PBEsol predicts that the Sn4As3(10-11) surface [#166] (10.6 Å thin film) has a density of states within about 0.2 eV of the Fermi energy of 0.411 states/eV per atom.

LDA gives hexagonal close-packed elemental lead a density of states within about 0.2 eV of the Fermi energy of 0.550 states/eV per atom and an average band velocity magnitude at EF of 10.35 10⁵ m/s.

RPBE predicts that hexagonal rhenium diboride [#194] has a density of states within about 0.2 eV of the Fermi energy of 0.214 states/eV per atom.

PBEsol gives a (11-20) thin film of HfB2 (hafnium diboride) (around 8 angstroms thick, outermost hafnium swapped out for magnesium) a density of states within about 0.2 eV of the Fermi energy of 0.239 states/eV per atom.